Calculated properties

According to ωB97M-V//ωB97X-D3(BJ), the gas-phase dissociation POBr3⁻ → PBr3 + O⁻ (remark: not checked against measurements) has a dissociation energy at 0 K of 5.81 eV.
According to ωB97M-V//ωB97X-D3(BJ), the gas-phase reaction TiH3(SH)⁻ → TiH3⁻ + SH (remark: not checked against measurements; unsure, as CCSD(T) disagrees) has a dissociation energy at 0 K of 3.92 eV.
According to ωB97M-V//ωB97X-D3(BJ), gas-phase N2 elimination from Ir(N2)⁺ leaving bare Ir⁺ (remark: not checked against measurements; a ground state's spin is unsure) has a dissociation energy at 0 K of 1.65 eV.
According to ωB97M-V//ωB97X-D3(BJ), the gas-phase dissociation AsH2(NEtMe)⁺ → AsH(NEtMe) + H⁺ (remark: not checked against measurements; the ion is at best metastable) has a dissociation energy at 0 K of 8.61 eV.
At the ωB97M-V//ωB97X-D3(BJ) level, the gas-phase dissociation ZnCl2(AsH3)⁺ (in loosely held pieces) → ZnCl2⁺ + AsH3 (remark: not checked against measurements; DFT may falsely share the charge between the ion's pieces) shows a dissociation energy at 0 K of 2.59 eV.
At the ωB97M-V//ωB97X-D3(BJ) level, the gas-phase dissociation Mg(CF3)2⁺ (rearranged) → Mg(CF3) + CF3⁺ (remark: not checked against measurements) shows a dissociation energy at 0 K of 2.34 eV.
At the ωB97M-V//ωB97X-D3(BJ) level, the gas-phase dissociation IrCp(NMe3)⁻ (rearranged) → IrCp⁻ + NMe3 (remark: not checked against measurements) shows a dissociation energy at 0 K of 0.80 eV.
At the ωB97M-V//ωB97X-D3(BJ) level, the breakup of the free negative ion FeBr(CO)⁻ into Fe(CO) and Br⁻ fragments (remark: not checked against measurements; spin-contaminated; a ground state's spin is unsure) shows a dissociation energy at 0 K of 2.57 eV.